DFT results

PET-OMat-S (machine-learned potential) gives AuPbSb (F-43m) (on the lattice of AuSnSb) a K_0 of 82 GPa.
BEEF-vdW gives half-Heusler URhSb an E_form of -0.6 eV atom⁻¹.
PBEsol+DMFT gives NbTaGe (#129) a calculated energy band gap of 0.0 eV.
r2SCAN gives PbHg3Te4 (#160) (remark: doubtful: the gap is so narrow that the bands may be inverted) a CBM effective mass of 0.07 m₀.
TPSS gives Ti3Ru2Ir (#139) (biaxially strained by +2.4% in the (001) plane) a calculated energy band gap of 0.0 eV.
vdW-DF-C09 predicts that PdNi2CoIn2 (#65) (same cell size and shape as PdNi2AgIn2) has a mean density of states in a window of roughly ±0.2 eV centred on E_F of 1.248 states/eV per atom, a spin polarization near the Fermi level of -64.11 % and a largest single-site spin moment (m_max) of 2.089 μ_B.
r2SCAN-L gives FePt6Ag (#123) (remark: doubtful) a mean density of states in a window of roughly ±0.2 eV centred on E_F of 0.856 states/eV per atom.
r2SCAN gives NiPt3Si8 (#221) (biaxially strained by +1.2% in the (110) plane) a mean density of states in a window of roughly ±0.4 eV centred on E_F of 0.272 states/eV per atom and an avg. in-plane stress (+ = tension) of 1.622 GPa.
MACE-MPA-0 (machine-learned potential) gives Sc2O2Se (#71) (remark: without LO-TO splitting) a top zone-centre optical mode of 474 1/cm.
HSE06+D3(BJ) gives WSeTe (#12) (C2/m configuration, 55% heteroatomic pairs) a calculated energy band gap of 1.3 eV.
SevenNet-0 (machine-learned potential) gives Ag2AlBiO4 (P2/m) a Voigt–Reuss–Hill shear modulus of 32.02 GPa, a Hill-averaged Young's modulus of 87.31 GPa, a Voigt-Reuss-Hill Poisson ratio ν_VRH of 0.363, a longitudinal wave speed c_L in a polycrystal of 4.521 km s⁻¹, a polycrystalline transverse sound velocity of 2.094 km s⁻¹ and a θ_D from the mean sound velocity of 286.9 K.
PBEsol gives Fe6Mn3PdNi2 (#123) (remark: doubtful) a mean atomic volume of 11 Å3/atom.
PBEsol+DMFT gives CoFe2Ni9 (P4/mmm) a calculated energy band gap of 0.0 eV.
WC predicts that Pd3S (#63) (biaxially strained by -2% in the (010) plane) has a mean density of states in a window of roughly ±0.2 eV centred on E_F of 0.363 states/eV per atom.
PBEsol gives PbSnSeTe (#99) a mean atomic volume of 30 Å3/atom.
SevenNet-l3i5 (machine-learned potential) gives Li2PbCrO4 (#121) (remark: doubtful: the cell is unstable against strain in DFT) a K_0 of 63 GPa.